First-principles data

We ran diffusion Monte Carlo on cohesion (with LDA's fixed nodes, against r2SCAN) on rock-salt strontium monoselenide [Fm-3m] and found that its correction by diffusion Monte Carlo to the cohesive energy is 0.02 eV per atom.
We ran r2SCAN+U+rVV10 on MgMn2I6 [P-31m] and found that its volume is 34.0 Å³/atom.
We ran PBE0 on monoclinic Mn5O8 [C2/m] and found that its calculated least direct gap is 3.42 eV and its density is 4.94 g/cm³. In experiments on Mn5O8 (C2/m), the density is 4.85 g/cm³ (monoclinic, 293 K).
When the (20-21) surface of ScFe3B2 [P6/mmm] is calculated with DFT (r2SCAN), the work function is 4.18 eV.
When BaMnGeS4 [Fdd2] is calculated with r2SCAN+rVV10, the largest atomic moment is 4.17 μB, the magnetisation is 0.00 T and the lead of parallel spins over the best other order is -10 meV per magnetic atom.
We ran DFT (r2SCAN) on tetragonal barium tetrahydroaluminate(112) surface [P4/mnc] (remark: perhaps lowered by a distortion) and found that its surface energy is 0.28 J/m2.
When monoclinic Y7ScO12 [C2/c] is calculated with G0W0@r2SCAN, the least direct gap by G0W0 from r2SCAN is 6.11 eV and the excess of the least direct gap over the band gap by G0W0 from r2SCAN is 0.00 eV.
We ran r2SCAN+U on perovskite gadolinium manganite and found that its formation energy is -2.98 eV/atom.
When TaFeB [P-62m] is calculated with DFT (r2SCAN), the density is 12.49 g/cm³, the energy above competing phases is 32 meV/atom, the cohesive energy is 6.84 eV/atom and the states at Fermi level is 0.39 per eV per atom.
When monoclinic Na2ZnSn3 [Cm] (temperature: 300, bands: hse06, doping: 20) is calculated with Boltzmann transport at a constant relaxation time (r2SCAN's bands fitted to HSE06's, with spin-orbit coupling), the Seebeck coefficient with 10²⁰ electrons per cm³ at 300 K from the bands alone is -2 μV/K, the conductivity mass with 10²⁰ electrons per cm³ at 300 K is 0.32 mₑ, the complexity factor with 10²⁰ electrons per cm³ at 300 K is 2.5, the Seebeck coefficient with 10²⁰ holes per cm³ at 300 K from the bands alone is -2 μV/K, the conductivity mass with 10²⁰ holes per cm³ at 300 K is 0.43 mₑ and the complexity factor with 10²⁰ holes per cm³ at 300 K is 2.0.
When valentinite (antimony sesquioxide) is calculated with DFT (r2SCAN), the shear modulus is 25 GPa and the Young's modulus is 55 GPa.
We ran DFT (r2SCAN) on cubic yttrium iridate [Fd-3m] and found that its largest atomic moment is 0.50 μB, its magnetisation is 0.18 T, its size of the spin polarisation at Fermi level is 88 % and its lead of parallel spins over the best other order is 7 meV per magnetic atom.